* the reaction cyclo[CCCH2CH2CHCHCH2CH]* → cyclo[CCCH2CHCHCHCH2CH]* + H* on Rh(211): RPBE//rev-vdW-DF2 (remark: not checked against measurements) reaction energy for separately adsorbed reactants and products 0.01 eV
* h-boron nitride [P6$_3$/mmc], Fe incorporated on the B sublattice: HSE06 (remark: less sure for a partly filled d or f shell; a charge may not be stable; the host's gap may be too narrow; this method missed its lab check) E(2-/1-) - E$_{VBM}$ 5.24 eV, E$_{CBM}$ - E(2-/1-) 0.27 eV
* amorphous InGaZnO$_4$ (a-InGaZnO$_4$), O atom (of a hydroxyl; neighbours Zn at 2.01 Å (which has 4 O), Zn at 2.02 Å (5 O), In at 2.17 Å (6 O); H at 1.002 Å; 1.0 Å from the defect) at an O vacancy holding two H (charge +2; as one H on metal and a hydroxyl; the missing O was bonded to 1 In, 1 Ga and 1 Zn; nearest metals Ga at 1.8 Å, In at 2.4 Å, Zn at 2.5 Å, Zn at 3.0 Å and Ga at 3.6 Å): HSE06 ΔSCF on r2SCAN geometries (remark: a learned potential made the glass; without the cell's charged background, about 0.2 eV higher per unit of positive charge) ΔE$_B$(O 1s) with respect to the pristine-film O average 1.01 eV
* In-Ga-Zn oxide (amorphous, 5:1:6 metal atomic ratio), O atom (bonded to 2 In and 2 Zn at 1.99 to 2.22 Å), quenched, defect-free, sample ID 4: LAK on r2SCAN geometries (remark: such values missed their lab check; a learned potential made the glass) nuclear quadrupole coupling constant C_Q of ¹⁷O 1.33 MHz
* gaseous HfI(NMe2), name: (dimethylamido)iodohafnium: B2GP-PLYP-D3(BJ)//ωB97X-D3(BJ) (remark: not checked against measurements; probably a little low, as the bonds to iodine come out too short) vertical EA 0.54 eV
* Sc-doped m-Hf$_{0.5}$Zr$_{0.5}$O$_2$ (P21/c), 6.25 cat% Sc, with 1.56% compensating O vacancies, epitaxially strained to the (001) plane of the polar phase at +2% biaxial strain, in its own lowest-energy orientation, single Hf$_{15}$Zr$_{15}$Sc$_2$O$_{63}$ SQS: PBEsol (remark: not checked against measurements) smallest of the three pseudocubic lattice parameters 5.131 Å, length of the middle pseudocubic axis 5.135 Å, largest of the three pseudocubic cell lengths 5.338 Å
* wurtzite-structure GaN with an overall cation-site Sc fraction of 41.7% and the dopants filling adjacent cation layers along c in turn, Ga$_{28}$Sc$_{20}$N$_{48}$ periodic cell, no epitaxial constraint, relaxed lattice: r2SCAN (remark: the same calculation in r2SCAN+rVV10 missed its lab check) high-frequency relative permittivity ε$_∞$ perpendicular to c 5.90, optical dielectric constant along the c-axis 5.87
* Ru(tmm)(CO)3 adsorbed on Ru(0001) precovered with 3.1 tmm per nm², 1.59 nm² cell, tmm: trimethylenemethane: optB88-vdW//rev-vdW-DF2 (remark: the same calculation in rev-vdW-DF2 missed its lab check on clean surfaces) E$_{ads}$ (negative if bound) -0.66 eV
* P42/nmc Hf$_{0.5}$Zr$_{0.5}$O$_2$ containing 12.5 cation% Gd, 6.25 cation% Si and compensating vacancies on 3.12% of O sites, no applied stress, one SQS realization with cell contents Hf$_{13}$Zr$_{13}$Gd$_4$Si$_2$O$_{62}$: HSE06 on r2SCAN+rVV10 geometries (remark: not checked against measurements; a more distorted form of the stress-free polar phase is lower; the tetragonal cell is distorted, and is tetragonal only on average; 4f levels left out) highest occupied state relative to that of the ferroelectric Pca2_1 phase (anion alignment) -0.01 eV, lowest unoccupied level relative to that of the polar Pca21 phase, aligned at the anions 0.13 eV
* HBr adsorbed on Mo(111): optB88-vdW//rev-vdW-DF2 (remark: the same calculation in rev-vdW-DF2 missed its lab check) E$_{ads}$ (negative if bound) -0.48 eV
* RhAl (rhodium aluminide) [Pm-3m], off-center substitutional F at the Rh site: PBEsol (remark: not checked against measurements) ΔE$_f$ relative to the most stable F site (Rh-rich limit set by E$_f$ = 0 for a native defect) 0.61 eV, ΔE$_f$ relative to the most stable F site (Al-rich limit set by E$_f$ = 0 for a native defect) 0.00 eV, formation energy above that of the most favorable F site, for chemical potentials at the middle of their allowed range 0.00 eV
* InAs (space group F-43m) doped with 6.6×10²⁰ cm⁻³ S occupying 3.7% of the As sublattice, periodically arranged neutral impurities, cell dimensions from r2SCAN+rVV10 for the undoped crystal, no spin-orbit interaction: LAK on r2SCAN geometries (remark: not checked against measurements) VBM energy of the doped crystal relative to the pristine VBM, after alignment at the host cores -0.068 eV, valence-band-edge spectral weight after doping 96 %, atom-projected weight of S at the valence band edge E$_V$ 1.0 %, shift of the conduction band minimum on doping, referenced to the host atomic cores -0.136 eV, spectral weight retained by the conduction band edge 95 %, S contribution to the conduction band minimum 2.4 %
* Mo$_2$N (dimolybdenum nitride) [I4$_1$/amd], Mn solute, element-rich limits at μ$_i$ = μ$_i$(pure element) or where a vacancy formation energy reaches zero, other compounds neglected: optB86b-vdW on r2SCAN geometries (remark: the same calculation in r2SCAN missed its lab check; the host's order may not be its lowest; the perfect host can distort, which makes this less sure; may not be converged with the cell's size; this route is in doubt) equilibrium activation energy for diffusion by the Mo vacancy mechanism, relative to its most stable site (Mo-rich limit) 2.93 eV, activation energy for Mo-vacancy-mediated diffusion at equilibrium under N-rich conditions, referenced to the most stable site 2.67 eV
* tetragonal (P42/nmc) HfO2 with La on 6.25% of the cation sites and Ta on 6.25% of the cation sites, clamped to the polar phase's (001) plane at -2% biaxial strain, in its own lowest orientation, one quasi-random Hf28La2Ta2O64 cell: r2SCAN+rVV10 (remark: this method missed its lab check; the tetragonal cell is distorted, and is tetragonal only on average) average low-frequency dielectric constant at constant strain 29.6, static relative permittivity perpendicular to the film (constant strain, fourfold axis normal to the film) 18.8, minimum principal value of the static relative permittivity tensor at fixed strain 18.6, middle principal static relative permittivity at fixed strain 34.5, highest principal static k value at fixed strain 35.7
* dissociation of adsorbed AlBrCl2 into adsorbed AlCl2 and Br on the Al/Sc-terminated Al3Sc(111) surface: harmonic transition-state theory on rev-vdW-DF2 (remark: this method missed its lab check on barriers) log10 k$_f$(200 °C) in s⁻¹ 11.7, log10 k$_f$(300 °C) in s⁻¹ 11.8, log10 k$_f$(400 °C) in s⁻¹ 12.0, log10 k$_b$ (s⁻¹ per site, unit coverages) at 300 °C 9.9, log10 of the reactive sticking coefficient at 300 °C 0.0
* In-Ga-O in the amorphous phase (In:Ga at. ratio 1:2), O atom (bonded to 1 In and 2 Ga; 3.57 Å from the defect) at interstitial H (charge -1; as a hydroxyl; nearest metals Ga at 2.3 Å, Ga at 2.6 Å, Ga at 2.7 Å, In at 2.8 Å and Ga at 3.1 Å): r2SCAN (remark: such values missed their lab check; a learned potential made the glass; metals trap two of the electrons, and in HSE06 such forms are almost never as stable as charge +1; includes a lasting rearrangement of the glass; the sign means little, as η is near 1) nuclear quadrupole coupling constant C_Q of ¹⁷O 3.32 MHz, electric field gradient asymmetry parameter 0.93
* tetragonal (P42/nmc) ZrO2 with In on 6.25% of the cation sites and Ta on 6.25% of the cation sites, stress-free, one quasi-random Zr28In2Ta2O64 cell: LDA (remark: not checked against measurements) smallest of the three pseudocubic lattice parameters 5.032 Å, length of the middle pseudocubic axis 5.033 Å, largest of the three pseudocubic cell lengths 5.137 Å
* amorphous Al$_2$O$_3$ surface bearing 7.2 OH groups per nm², bis(ethylbenzene)molybdenum adsorbed on a full inhibitor layer of acetylacetone (enol) (bound by Hacac + OH* → C5H7O2* + H2O; 3.6 per nm²), 1.11 nm² supercell: optB88-vdW//r2SCAN+rVV10 (remark: not checked against measurements; crowded by its periodic images; one patch of a glass that a learned potential made; the slab has a lower form) adsorption energy for molecular (undissociated) adsorption, negative if favourable -1.14 eV
* cubic yttrium sesquioxide [Ia-3], F incorporated on the O sublattice complexed with a H interstitial, charge 0, atom: O with 4 Y at 2.19 to 2.35 Å, 4.6 Å from the defect: r2SCAN ΔSCF (remark: such values missed their lab check) change in oxygen 1s binding energy from its perfect-crystal value 0.25 eV, initial-state contribution to the O 1s core-level shift relative to the perfect crystal 0.22 eV, final-state contribution to the O 1s core-level shift relative to the perfect crystal 0.03 eV
* amorphous HfO2 with 6.7 OH per nm², reaction Ru(tmm)(CO)3 → Ru(tmm)(CO)2* + CO (Ru(tmm)(CO)3 = tricarbonyl(trimethylenemethane)ruthenium) at a full inhibitor layer of bis(dimethylamino)dimethylsilane (bound by SiMe2(NMe2)2 + H* → SiC4H12N* + C2H7N; 1.7 per nm²), less one molecule per cell,, 1.19 nm² cell: rev-vdW-DF2//r2SCAN+rVV10 (remark: not checked against measurements; one patch of a glass that a learned potential made) ΔE$_{rxn}$ (separated reactants → adsorbed products) 0.23 eV, E(separated products) − E(separated reactants) 0.66 eV
* transition state in the aqueous cleavage of the Ti-N bond of Ti(NH2)3-NHTi(NH2)3 (a cluster model of a nitrogen-rich nitride of Ti) by OH⁻, 3 further explicit waters, etchant at 1 mol/L, hydrolysis; at this point: Ti-N breaks: B3LYP-D4/C-PCM distance between the central Ti and the leaving N 2.924 Å, imaginary frequency (absolute value) 57 cm-1
* the reaction C6H6* → cyclo[CCHCHCHCHCH]* + H* on Si-terminated tetragonal MoSi2(112) precovered with 16.9 Si per nm², 1.24 nm² cell: rev-vdW-DF2 (remark: the layer has a lower arrangement that the search missed; the surface itself rearranges; counts from the reactant's rearranged layer; the top may be too high, as its layer is in a higher form than the reactant's) r(C···H) of the scissile bond in the transition structure 1.81 Å, magnitude of the imaginary frequency at the transition state in the rigid-slab approximation 789 cm-1, total net Bader charge of the adsorbed species in the TS geometry -2.83 e, zero-point vibrational energy correction to the forward reaction barrier -0.19 eV
* In-Ga-Zn oxide (amorphous, 1:3:2 metal atomic ratio), H atom (of a hydroxyl; nearest O at 0.982 and 1.74 Å; its O has Zn at 1.98 Å (which has 5 O), In at 2.15 Å (6 O)) at interstitial H (charge -1; as a hydroxyl; nearest metals Zn at 2.4 Å, In at 2.7 Å, In at 2.8 Å, Ga at 2.8 Å and Ga at 3.0 Å): HSE06 on r2SCAN geometries (remark: such values missed their lab check, which had only other elements; a learned potential made the glass; it may ionize in a larger cell; metals trap two of the electrons, and in HSE06 such forms are almost never as stable as charge +1) ²H quadrupole coupling C_Q (eQV_zz/h) 0.236 MHz, electric field gradient asymmetry parameter 0.04
* the gas-phase dissociative ionization e⁻ + SnMe(NH2) → SnMe⁺ + NH2 + 2 e⁻: ωB97M-V//ωB97X-D3(BJ) (remark: not checked against measurements) thermodynamic threshold energy at 0 K 9.96 eV
* gas-phase dissociative ionization e⁻ + ZrCl4(SMe2) → ZrCl4⁺ + Me2S + 2 e⁻: r2SCAN-D4//ωB97X-D3(BJ) (remark: not checked against measurements) thermodynamic threshold energy at 0 K 11.82 eV
* gaseous NiHCl, name: chlorohydridonickel: ωB97M-V without VV10//ωB97X-D3(BJ) dipole moment 2.38 D
* amorphous SiO$_2$ surface bearing 4.1 OH per square nanometer, etch step (*O)SiF3 + CH3F(g) → *OCH3 + SiF4(g) (CH3F breaking the last Si-O back bond; once the site has reacted with 2 HF), four-coordinate Si site, Si-F = 1.56/1.57/1.57 Å and Si-O = 1.60 Å in the initial state, 1.60 Å bond dissociates, 1.45 nm² periodic cell: r2SCAN+rVV10 (remark: not checked against measurements; a better way to the gas may need less; one patch of a glass that a learned potential made; one site of one small amorphous model; the surface is metastable, as it has a lower form) desorption energy of the gas-phase product 0.39 eV
* h-AlN (layers fixed flat) with 8.33% Y on the cation sublattice in fully substituted c-axis columns, Al$_{44}$Y$_4$N$_{48}$ periodic cell, no epitaxial constraint, relaxed lattice: HSE06 on r2SCAN+rVV10 geometries (remark: not checked against measurements) total energy relative to the wurtzite structure 279.0 meV per formula unit
* amorphous W$_{39}$Si$_{23}$N$_{38}$ with one W atom replaced by Ru, sample mean, one value per site: PBEsol on r2SCAN geometries (remark: not checked against measurements; a learned potential made the glass; some hops differ from the host atom's; sites were chosen for an easy hop of the host's atom) energy gained on bringing a W vacancy from far away to a neighbouring site -0.08 eV, activation energy of the vacancy hop relative to that of W itself (difference in barriers minus vacancy binding) -0.17 eV
* third intermediate in the aqueous cleavage of the Zr-N bond of Zr(OH)3-NHZr(OH)3 (a cluster model of the oxidised surface of a nitride of Zr) by H2O2 (keeping its O-O bond), 3 further explicit waters, etchant at 1 mol/L, a path on which the metal first binds the new group; at this point: with the bond whole and a new group other than water on the metal: B3LYP-D4/C-PCM distance between the central Zr and the leaving N 2.386 Å
* a-SiOₓ (x = 1.5, Si$_{44}$O$_{66}$ model), reaction Si-O + H2O → Si-OH + H-O of one molecule with one Si-O bond, one typical bond, r = 1.64 Å, θ(Si–O–Si) = 124°, nearest neighbors of attacked Si: 4 O, of leaving O: 2 Si: transition-state theory on r2SCAN+rVV10 (remark: not checked against measurements; the glass is a bond-switching model; may be several orders of magnitude too high; the highest of 2 saddles; a higher saddle may lie on the way; no tunnelling or back reaction) base-10 logarithm of the unimolecular rate constant in s⁻¹ for reaction of the pre-reactive complex at 25 °C -22.1, log₁₀ k$_{eff}$ (effective rate per bond in s⁻¹, equilibrium with 1 bar gas, 25 °C) -22.1
* an intermediate of the gas-phase ligand exchange WF6 + AlH(CH3)2 → WHF5 + Al(CH3)2F, singlet, with both the old and the new bonds: ωB97X-D3(BJ) d(W–F) for the bond broken by the reaction 2.14 Å, Mayer bond order of the W–F bond broken in the reaction 0.42, d(Al–H) for the bond broken by the reaction 1.80 Å, Mayer bond order of the Al–H bond broken in the reaction 0.26, r_W–H (bond formed during the reaction) 1.79 Å, Mayer bond order of the new W–H bond made by the reaction 0.66